First-principles data

Crystal, Space group, System, Functional, Remark, Result
BH3* + I* → BH2* + HI* on Mo(321), -, -, rev-vdW-DF2, this method missed its lab check, transition-state energy relative to the separately adsorbed reactants 2.60 eV
bond-switching model of amorphous SiO2 at normal density, -, "reaction Si-O + HF → Si-F + H-O of one molecule with one Si-O bond, attack at the Si of one SiO4 unit, 1.63 Å bond taken as typical, leaving O shared by 2 Si with a bridging angle of 130°", PBE0-D3(BJ) on r2SCAN+rVV10 geometries, the same calculation in r2SCAN+rVV10 missed its lab check on reaction energies; the glass is a bond-switching model, overall reaction energy from the free gas molecule and guest-free glass to the product (negative if downhill) 0.01 eV
monoclinic HfO2, P21/c, "vacancy of O next to a vacancy of O, charge -2, on the O site with 4 Hf at 2.14 to 2.25 Å, atom: Hf with 5 O at 2.07 to 2.33 Å, 2.0 Å from the defect", HSE06 ΔSCF on r2SCAN geometries, "such values missed their lab check, which had only other elements; the ground state's spin is unsure; the frozen core may make Hf's shifts 10 to 20% too large", Hf 4f core-level binding energy shift from the defect-free crystal -2.56 eV
cubic diamond (C), -, "substitutional aluminum paired with substitutional oxygen (Al_C–O_C), lowest-energy structure taken separately for each charge", HSE, -, "shift of the defect formation energy on -1.5% hydrostatic volume change, q = -1, Fermi level pinned at the valence band maximum 498 meV; shift of the defect formation energy on +1.5% hydrostatic volume change, q = -1, Fermi level pinned at the valence band maximum -490 meV; change in defect formation energy at -2% biaxial strain in the (001) plane, most favorable orientation, charge state -1, Fermi level at the VBM 428 meV; change in defect formation energy at +2% biaxial strain in the (001) plane, most favorable orientation, charge state -1, Fermi level at the VBM -1681 meV; change in defect formation energy at -1% strain under uniaxial stress along [110] for charge state -1, most favorable orientation, Fermi level at the VBM 28 meV; change in defect formation energy at +1% strain under uniaxial stress along [110] for charge state -1, most favorable orientation, Fermi level at the VBM -529 meV"
regular Si-N bond near the interface of nitrided SiO2 on 4H-SiC(11-20), -, "0.8 Å into the 4H-SiC from interface 1, total charge 0, reaction: among the atoms of Si-N + H2O, a step that breaks Si-O and O-H and forms Si-O, Si-O and N-H", HISS, one path at one site in one model; not checked against measurements, reaction energy 0.55 eV
clean CoSi2(111) surface with Si–Co–Si trilayer termination, -, "surface Co atom (bonded to 7 Si, and to C of the adsorbate; 0.5 Å below the adsorbate-free surface's top heavy atom) beside intact adsorbed acetylacetone (enol), coverage 0.91 × 10¹⁴ cm⁻²", PBEsol ΔSCF on r2SCAN+rVV10 geometries, "its lab check passed, but had no case like this", Co 2p3/2 binding energy shift relative to the substrate peak -0.01 eV
in-layer S interstitial in free-standing GaS monolayer, -, -, HSE, not checked against measurements, "charge-neutral formation energy, α-S reference 0.27 eV; E^f(q = 0) at the Ga-rich limit 1.82 eV; E^f(q = 0) at the S-rich limit 0.27 eV"
β-Si3N4(0001) with 6.0 Cl and 6.0 NH per nm², -, "recoil ejection of NH from the surface, whole NH group kicked along the outward surface normal, 2 N–Si bonds to the surface, group's N atom 1.88 Å below the topmost atom, 1.50 nm² cell, 0 K", r2SCAN molecular dynamics, not checked against measurements; the threshold for a recoil of one of its atoms alone could be quite different, threshold energy for recoil ejection 11.6 eV; recoil threshold energy normalised by the frozen-atom removal energy 1.56
"ZnO (wurtzite), Be content 33.3% of cation sites", -, "fully relaxed, one Zn32Be16O48 SQS, lowest unconstrained polarization switching pathway found for 48 f.u.", r2SCAN+rVV10, -, average volume per cation in the transition-state structure 20.20 Å³; c/a ratio in the transition-state geometry 1.638; calculated band gap (at the transition state) 2.3 eV
a-HfO2/a-SiO2 between TiN(001) electrodes with 1.7 extra O atoms per nm², -, added Al atom (bonded to 5 O at 1.83 to 2.06 Å; 2.4 Å into the amorphous HfO2 from the electrode's outer plane) at Al on Hf's site (2.4 Å into the amorphous HfO2 from the electrode's outer plane) in a stack, PBEsol ΔSCF on r2SCAN geometries, atoms' shifts narrowly missed their lab check; one small model of the interface; includes a wider rearrangement of the stack; the oxide's binding energies are probably too high, "Al 2p core-electron binding energy (CEBE) from the Fermi level, with one-line calibration to experiment 75.11 eV"
gas-phase ion-pair formation e⁻ + InMe(NMe2)2 → InMe(NMe2)⁺ + NMe2⁻ + e⁻, -, -, PBE0-D3(BJ)//ωB97X-D3(BJ), not checked against measurements, 0 K thermochemical limit for the reaction 8.02 eV
reaction MoH2Cp2* → MoH2(cyclo[CCHCHCHCH])(Cp)* + H* on Si-terminated Mo3Si(110), -, -, harmonic transition-state theory on RPBE//rev-vdW-DF2, -, "log10(k_rev/s⁻¹) at 300 °C, per site at unit coverages 2.4; log10 of the reactive uptake coefficient per gas-surface collision at T = 300 °C -8.3"
Hf0.5Zr0.5O2:Al (6.25 cat%) in the monoclinic P21/c phase with compensating V_O on 1.56% of sites, -, "in-plane lattice fixed to the polar phase's (001) plane at -3% biaxial strain, most stable orientation of this phase, one Hf15Zr15Al2O63 special quasirandom structure", GGA-PBEsol, not checked against measurements, "min(apc, bpc, cpc) 4.864 Å; intermediate edge length of the pseudocubic cell 5.073 Å; length of the longest pseudocubic cell edge 5.390 Å"
Si dangling bond (backed by three O) with added H near the interface of SiO2 on Si(001) (model 2), -, 2.6 Å into the a-SiO2 from interface 1, HSE, one site in one model; a lower structure may be missing; this method missed its lab check, binding energy (positive if bound) relative to interstitial H 5.3 Å into the amorphous SiO2 (Fermi level at mid-gap of Si) 3.43 eV; binding energy (positive if bound) relative to interstitial H 5.3 Å into the amorphous SiO2 (Fermi level at the CBM of Si) 3.56 eV
pristine GaAs(110), -, "surface As atom (bonded to 3 Ga, and to Hf of the adsorbate; 0.3 Å below the adsorbate-free surface's top heavy atom) beside the adsorbed product of the step HfCl4 → HfCl3* + Cl*, coverage 0.74 × 10¹⁴ cm⁻²", r2SCAN on r2SCAN+rVV10 geometries, the product may have lower forms, "net Bader charge of the arsenic atom in the ground state -0.95 e; net Bader charge of the core-ionized arsenic atom, core-hole charge included -0.91 e"
wurtzite AlN co-doped with Si on 4.17% of cation sites and C on 4.17% of anion sites, -, "zero stress, single Al46Si2C2N46 SQS, monodomain state", HSE, not checked against measurements, "piezoelectric constant e33 1.54 C/m2; piezoelectric constant e31 -0.60 C/m2; piezoelectric constant e15 -0.31 C/m2; e31,f -1.04 C/m2"
amorphous In-Zn oxide (In:Zn = 1:5), -, "Zn atom (bonded to 4 O; to 5 O without the defect; 2.62 Å from the defect) at interstitial H (charge -1; as H on metal; nearest metals Zn at 1.7 Å, Zn at 1.9 Å, In at 2.5 Å, Zn at 2.6 Å and Zn at 2.7 Å)", r²SCAN, such values missed their lab check; a learned potential made the glass; usually not the lowest form at this charge, C_Q (e²qQ/h) of ⁶⁷Zn -11.4 MHz; η (EFG) 0.86
W(110)/a-Al2O3/W(110) stack with 6.2 extra O atoms per nm², -, O atom (bonded to 2 Al at 1.79 to 1.93 Å and 2 W at 2.25 to 2.27 Å; 1.9 Å into the amorphous Al2O3 from the electrode's outer plane) in a stack, PBEsol ΔSCF on r2SCAN geometries, "atoms' shifts narrowly missed their lab check; one small model of the interface; the stack has a lower, rebuilt form; the oxide's binding energies are probably too high", "O 1s core-electron binding energy (CEBE) from the Fermi level, with one-line calibration to experiment 531.31 eV"
In/Ta co-doped tetragonal Hf0.5Zr0.5O2 (P42/nmc) with 6.25% In and 6.25% Ta on the cation sites, -, "zero stress, one Hf14Zr14In2Ta2O64 special quasirandom structure (SQS)", r2SCAN+rVV10, -, ρ 8.371 g/cm^3; effective polar phonon frequency ω_eff 171 cm^-1
reaction Ru(Me-amd)2(CO)2(g) + 3 [Al(N(CH3)2)3]2(g) → RuAl6(s) + 2 CH3CHNCH3(g) + 9 HN(CH3)2(g) + 9 CH3NCH2(g) + CH2NH(g) + HCN(g) + 2 CO(g), -, "Me-amd: N,N'-dimethylacetamidinate", optB88-vdW//rev-vdW-DF2, "this method missed its lab check, putting depositions too far uphill", ΔE_elec of reaction 25.19 eV; reaction Gibbs energy at 200 °C with all gaseous species at partial pressures of 1 bar 7.79 eV; reaction Gibbs energy at 300 °C with all gaseous species at partial pressures of 1 bar 4.48 eV; reaction Gibbs energy at 400 °C with all gaseous species at partial pressures of 1 bar 1.20 eV
"Br–Tl pair (neutral atoms, isolated)", -, "lowest-energy state found, zero impact parameter, as a function of c.m. collision energy", scalar-relativistic Hartree-Fock, "not checked against measurements; lacks spin-orbit coupling, which matters here", r_min at 1 eV 2.017 Å; r_min at 3 eV 1.926 Å; r_min at 10 eV 1.738 Å; r_min at 30 eV 1.498 Å; r_min at 100 eV 1.208 Å
reaction of H3O⁺(aq) with the Y2O3 model cluster Y(OH)2(H2O)-OY(OH)2(H2O) that hydrolyzes the Y–O bond, -, "hydrolysis reaction, 3 additional explicit waters, etchant concentration 1 mol/L", r2SCAN-D4/SMD//B3LYP-D4, "this method missed its lab check; the metal has fewer neighbors than in many solids, so may react far more easily than its film; the metal may hold too few waters; ωB97M-V's barriers on metals are below measured ones; forms with a further bridge, which can be much lower, were left out", "ΔG‡ at 25 °C (maximum rise in G from the reactants or any prior minimum) 47.2 kJ mol⁻¹; log₁₀(k_TST/s⁻¹) per bond (25 °C, [etchant] = 1 M) 4.5"
interstitial H in amorphous In-Ga oxide (In:Ga = 1:1), -, -, HSE06 (relaxed in HSE06), a learned potential made the glass; probably too shallow; leaves out levels buried in the valence band, "site-to-site spread (SD) of the occupied H Kohn-Sham eigenvalue, charge state -1 0.22 eV"
clean (001) surface of silicon with 2×1 periodicity, -, "reaction Ge (adatom) + Si (top layer) → Ge (top layer) + Si (adatom) (incorporation of an adatom), surface supercell of 2.36 nm²", r2SCAN+rVV10, -, bond length averaged over the Ge adatom's bonds to the host lattice 2.48 Å; mean Ge-host bond distance (Ge in the surface layer) 2.46 Å
pristine RuAl(110), -, "F atom (bonded to N; one of 3 alike) of intact adsorbed NF3, coverage 1.00 × 10¹⁴ cm⁻²", RPBE ΔSCF on r2SCAN+rVV10 geometries, "not checked against measurements; at best metastable, as a reacted form is lower", "BE(F 1s) + Φ(adsorbate-free surface) − BE(F 1s, F bonded to N in NF3 gas) -4.90 eV"
"hydroxylated monoclinic ZrO2(-111), with 4.5 bridging OH per nm², after replacing 0.8 OH per nm² by F", -, 1.33 nm² cell, HSE06//r2SCAN+rVV10, -, "vacuum level offset between the modified and unmodified surfaces (modified minus unmodified), referenced to the bulk-like region of the slab 0.34 eV"
the gas-phase dissociative ionization e⁻ + FeCpCl(CO) → FeCpCl + CO⁺ + 2 e⁻, -, -, PBE0-D3(BJ)//ωB97X-D3(BJ), not checked against measurements; a ground state's spin is unsure, 0 K thermochemical limit for the reaction 14.32 eV
SnCl4(ads) on clean Ru(0001), -, "coverage 0.99 per nm², reacted: split into Sn (on Ru) and 4 × Cl (on Ru), 4 Sn-Cl bonds opened", vdW-DF2, the same calculation in r2SCAN+rVV10 missed its lab check, "reaction energy for chemisorption from the gas, with reaction at the surface (negative = exothermic) -4.97 eV"
LaMgCu2, P63/mmc, r2SCAN structure, HSE, -, vF (Fermi-surface average) 5.66 ×10⁵ m/s
perovskite LaScO3, -, "(001) film at +3% biaxial strain, space group P21/m, pseudocubic axes a ≤ b", PBEsol on r2SCAN+rVV10 geometries, not checked against measurements, average Born effective charge of La along the a axis 3.92 e; average La Born charge Z* parallel to b 4.32 e; average Born effective charge of La along the c axis 4.29 e; average Born effective charge of Sc along the a axis 3.98 e; average Sc Born charge Z* parallel to b 3.96 e; average Born effective charge of Sc along the c axis 4.19 e
gaseous Ti(NMe2)4, -, name: tetrakis(dimethylamido)titanium (TDMAT), ωB97X-D3(BJ), -, zero-point energy 8.939 eV
Ru-decorated Σ5 (210)[001] symmetric tilt GB in face-centred cubic Cu, -, "substitutional solute on the Cu site, 3.5 atoms nm⁻²", PBEsol + Landauer transport, the same calculation in r2SCAN missed its lab check on pure metals' clean boundaries; what a magnetic solute adds depends strongly on the functional; the functionals differ on the solute's moment; may not be converged; its magnetic state is unsure, additional specific resistance due to the solute 0.397 fΩ m²; specific resistance 0.536 fΩ m²; average reflection probability R 38.3 %; areal Landauer conductance 0.7151 ×10¹⁵ S/m²